crystal; system; theory; N z-coordinate relative to the top atoms of the clean slab (positive towards vacuum) [Å]; distance between N and the closest Mo atom [Å]; distance from N to its nearest N neighbor in the adlayer [Å]; Bader effective charge of N [e]
Mo(110) with subsurface interstitial N; weakest-bound of 3 N_ads per cell (5.3 nm⁻²) taken to its lowest-energy N_sub site ≤ 2.15 Å deep, the rest remaining N_ads; rev-vdW-DF2; -0.84; 1.97; 3.57; -1.43